Computed values

Formula & System & Theory & Remark & Result \\
\hline
wurtzite-structured AlN(0001) thin film with nitrogen-terminated WN(0001) top and bottom electrodes shorted together & 8 cation planes in the film, lattice mismatch taken up by straining the NiAs-type WN, sharp-interface monodomain model & LDA on r2SCAN+rVV10 geometries & not checked against measurements; an electrode reconstructed; sensitive to spin & out-of-plane electric field in the film (negative if it opposes the polarization) 0.4 MV/cm \\
Pt(001)/P4mm-PbTiO$_3$(001)/Pt(001) junction in short circuit & 17 cation planes thick, ending in PbO, fcc Pt strained to fit the film, abrupt single-domain model, with Ca in place of all the outermost cations at its top interface, polarized toward the top interface & PBEsol on r2SCAN+rVV10 geometries & not checked against measurements; carriers spilled into the film in r2SCAN+rVV10, so barriers and fields reflect a pinned band edge, not the interface & out-of-plane electric field in the film (negative if it opposes the polarization) -3.9 MV/cm \\
SrNbO$_3$/t-KNbO$_3$ (P4mm)/SrNbO$_3$ (001) junction with NbO$_2$-terminated electrodes at zero bias (short circuit) & 17 cation planes thick, ending in KO, cubic perovskite SrNbO3 strained to fit the film, abrupt single-domain model, polarity named as it started & LDA on r2SCAN+rVV10 geometries & not checked against measurements; the film lost most of its polarization as it relaxed; sensitive to the k-mesh; carriers spilled into the film in r2SCAN+rVV10, so barriers and fields reflect a pinned band edge, not the interface; rough, as the potential in the film isn't linear & out-of-plane electric field in the film (negative if it opposes the polarization) 0.0 MV/cm \\
shorted capacitor of monoclinic (P21/c) ZrO2 (001) between Ti-ended TiN(111) electrodes & 8 cation planes thick, clamped to the polar phase's lattice, twofold axis a along the polar phase's long axis, rock-salt TiN strained to fit the film, abrupt single-domain model & TASK on r2SCAN+rVV10 geometries & not checked against measurements & out-of-plane electric field in the film (magnitude) 0.0 MV/cm \\
short-circuited metal-insulator-metal stack (metal: Ir(111), insulator: wurtzite Zn$_{0.67}$Mg$_{0.33}$O(0001)) & 8 cation layers thick, ordered alloy with minority cations in zigzag chains, fcc Ir strained to match the film, abrupt interfaces, single domain & PBEsol on r2SCAN+rVV10 geometries & not checked against measurements; a band edge is near the Fermi level in r2SCAN+rVV10, so carriers may spill into the film & out-of-plane electric field in the film (negative if it opposes the polarization) 4.8 MV/cm \\
SrRuO$_3$/t-BaTiO$_3$ (P4mm)/SrRuO$_3$ (001) junction with SrO-terminated electrodes at zero bias (short circuit) & 13 cation layers, TiO$_2$-terminated, cubic perovskite SrRuO$_3$ strained to match the film, abrupt interfaces, single domain & LDA on r2SCAN+rVV10 geometries & not checked against measurements; a band edge may be pinned at the Fermi level & out-of-plane electric field in the film (negative if it opposes the polarization) -2.0 MV/cm \\
short-circuited metal-insulator-metal stack (metal: Pt(111), insulator: wurtzite Al$_{0.67}$Sc$_{0.33}$N(0001)) & 8 cation planes thick, ordered alloy with zigzag chains of the rarer cation, fcc Pt strained to fit the film, abrupt single-domain model, with Si in place of all the outermost cations at its top interface, polarized away from the top interface & TASK on r2SCAN+rVV10 geometries & not checked against measurements & out-of-plane electric field in the film (negative if it opposes the polarization) 2.2 MV/cm \\
a shorted capacitor of polar (Pca21) HfO2 (001) between Pd(111) electrodes & 8 cation planes thick, fcc Pd strained to fit the film, abrupt single-domain model, polarization counted from cubic fluorite & LDA on r2SCAN+rVV10 geometries & not checked against measurements; the electrode is strained by up to 5.3%; an electrode reconstructed & out-of-plane electric field in the film (negative if it opposes the polarization) 2.1 MV/cm \\
short-circuited metal-insulator-metal stack (metal: Ir(001), insulator: wurtzite AlN(0001)) & 8 cation layers, fcc iridium pseudomorphic to the film, single ferroelectric domain, abrupt junctions & TASK on r2SCAN+rVV10 geometries & not checked against measurements & out-of-plane electric field in the film (negative if it opposes the polarization) 3.4 MV/cm \\
wurtzite Al$_{0.67}$Sc$_{0.33}$N(0001) sandwiched between short-circuited Ru(0001) electrodes & 8 cation layers thick, ordered alloy with zigzag minority-cation chains, hcp Ru strained to match the film, single domain, abrupt interfaces & LDA on r2SCAN+rVV10 geometries & not checked against measurements & out-of-plane electric field in the film (negative if it opposes the polarization) 1.6 MV/cm \\
shorted metal-ferroelectric-metal structure of Pca2_1 HfO$_2$(001) with N-terminated TaN(111) as top and bottom electrodes & monodomain film of 8 cation layers, rocksalt TaN electrodes strained to the film lattice, sharp interfaces, P relative to cubic fluorite & TASK on r2SCAN+rVV10 geometries & not checked against measurements; an electrode reconstructed & out-of-plane electric field in the film (negative if it opposes the polarization) 9.8 MV/cm \\
a shorted capacitor of tetragonal (P4mm) KNbO3 (001) between SrO-ended SrRuO3(001) electrodes & 17 cation planes thick, ending in NbO2, cubic perovskite SrRuO3 strained to fit the film, abrupt single-domain model & RPBE on r2SCAN+rVV10 geometries & not checked against measurements; carriers spilled into the film in r2SCAN+rVV10, so barriers and fields reflect a pinned band edge, not the interface & out-of-plane electric field in the film (negative if it opposes the polarization) -1.7 MV/cm \\
Pt(001)/P4mm-KNbO$_3$(001)/Pt(001) junction in short circuit & 17 cation planes thick, ending in KO, fcc Pt strained to fit the film, abrupt single-domain model & RPBE on r2SCAN+rVV10 geometries & not checked against measurements; a band edge may be pinned at the Fermi level & out-of-plane electric field in the film (negative if it opposes the polarization) -2.5 MV/cm \\
V(001)/P4mm-BaTiO$_3$(001)/V(001) junction in short circuit & 17 cation planes thick, ending in BaO, bcc V strained to fit the film, abrupt single-domain model, polarity named as it started & r2SCAN+rVV10 & not checked against measurements; the electrode is strained by up to 5.9%; the film lost most of its polarization as it relaxed; carriers spilled into the film in r2SCAN+rVV10, so barriers and fields reflect a pinned band edge, not the interface; rough, as the potential in the film isn't linear & out-of-plane electric field in the film (negative if it opposes the polarization) -0.1 MV/cm \\
wurtzite-structured Al$_{0.67}$Sc$_{0.33}$N(0001) thin film with zirconium-terminated ZrB$_2$(0001) top and bottom electrodes shorted together & ZrB$_2$ of AlB$_2$ structure type constrained to the film's in-plane cell, ordered alloy 8 cationic layers thick with minority cations along zigzag chains, one domain, sharp interfaces & TASK on r2SCAN+rVV10 geometries & not checked against measurements; carriers spilled into the film in r2SCAN+rVV10, so barriers and fields reflect a pinned band edge, not the interface & out-of-plane electric field in the film (negative if it opposes the polarization) 10.3 MV/cm \\
a shorted capacitor of polar (Pca21) HfO2 (001) between N-ended WN(0001) electrodes & 8 cation planes thick, NiAs-type WN strained to fit the film, abrupt single-domain model, polarization counted from cubic fluorite & RPBE on r2SCAN+rVV10 geometries & not checked against measurements; the electrode is strained by up to 6.7%; an electrode reconstructed & out-of-plane electric field in the film (negative if it opposes the polarization) 14.1 MV/cm \\